Computed values

LaPt5Al2 in I4/mmm by DFT-r2SCAN → K_0 166 GPa